Calculated properties

Formula, Method, Remark, "ΔH^‡(298 K), single step [kJ/mol]", Activation entropy ΔS‡ at T = 298 K and p = 1 bar for a single step [J/(mol K)]
gas-phase reaction Hf(MeCp)2Me(OMe) → Hf(MeCp)2HMe + HCHO, PBE0-D3(BJ), not checked against measurements; the saddle lies below the separated products, 233.4, -21